Simulation summary

Within DFT (LDA), Cu4Zn2SiGeS8 (Amm2) (remark: doubtful: it includes the strain energy of another functional's geometry) is found to have an enthalpy of mixing ΔH_mix from the I4̄2m end members Cu₂ZnGeS₄ and Cu₂ZnSiS₄ of 1.495 meV per atom.